Simulation summary

* 10^19.23 cm⁻³ Ga-doped Si–5 at.% Ge grown at a temperature of 900 °C: r2SCAN log10 of the p-type carrier density in 1/cm³ 19.23, log₁₀ of the solute saturation concentration in cm⁻³ 20.17